DFT results

A Si atom occupying an As lattice site (Si_{As}) (next to 1 Al, 1 As and 2 Ga) in ordered Ga0.5Al0.5As [#10] (1 of 16 replaced) was studied in r2SCAN meta-GGA, where its ΔE_sub equals 1.28 eV. La5Sb3 [#193] was studied in DFT (PBEsol) (remark: doubtful), where its average DOS within approximately ±0.4 eV of the Fermi level equals 0.990 states/eV per atom. A slab cut parallel to the (010) plane of AsCr (thickness: approx. 7 Å) was studied in DFT (PBE), where its average DOS within approximately ±0.2 eV of the Fermi level equals 0.703 states/eV per atom, its spin polarization P close to the Fermi level equals 45.57 % and its maximum site-projected spin moment equals 2.799 Bohr magnetons. Within PBE+D3(BJ), a 2D slab of OSn [#31] (4-layer) is found to have an ionization energy of 4.88 eV. Experiment gives OSn (P4/nmm) an ionisation energy of 4.65 eV (film, p-type, measured in air, photoelectron spectroscopy in air). Within PET-OMat-S (machine-learned potential), fluorite-type CoSi2 [Fm-3m] is found to have a shear modulus (VRH average) of 80.11 GPa, a polycrystalline Young's modulus (Hill) of 209.0 GPa, a C11 of 254.1 GPa, a C12 of 139.7 GPa and a C44 of 100.4 GPa. In experiments on it, the Young's modulus is 160 GPa, the C11 is 225 GPa (single crystal, 298 K, ultrasonic), the C12 is 138 GPa (single crystal, 298 K, ultrasonic) and the C44 is 84 GPa (single crystal, 298 K, ultrasonic). Within DFT (PBE), AgAuNiPd [#8] is found to have a maximum site-projected spin moment of 0.481 Bohr magnetons. ordered PbBiFeZr0.5Ti0.5O6 [#5] was studied in mBJ (remark: not the ground state), where its magnetization M equals 0.50 μB/atom. Within mBJ, ordered CdSe0.4Te0.6 [#160] is found to have a theoretical widest band gap in the vicinity of the Fermi level of 1.290 eV and a theoretical energy gap between occupied and unoccupied states of 1.290 eV. In the lab, CdSe0.4Te0.6 (alloy) shows a band gap of 1.32 eV (minimum of gap versus composition). hcp Co was studied in RPBE, where its magnetization M equals 1.56 μB/atom. In the lab, it shows a saturation moment per atom of 1.7 μB (hcp). A neutral vacancy on the N sublattice (v_{N}) (site 5 of 8) in Al3N8V3 [#6] (supercell size: 28 atoms, reference: pure elements) was studied in DFT (PBEsol), where its formation energy equals 2.64 eV. Within DFT (PBE), an In atom occupying a Sn lattice site (In_{Sn}) (next to 4 Ge) in Ge7Si3Sn2 [#156] (25% In substitution) is found to have a lattice parameter a of 4.089 Å, a lattice constant c of 20.52 Å, an average of the 4 shortest interatomic distances from the doping site of 2.679 Å and a change in average atomic volume of -0.221 %. Within DFT (PBEsol), YAl2 [Fd-3m] is found to have an average DOS within approximately ±0.4 eV of the Fermi level of 0.524 states/eV per atom.